- SrSn2P2 in P-3m1: r²SCAN+rVV10 density of states at the Fermi level with spin-orbit coupling 0.017 per eV per atom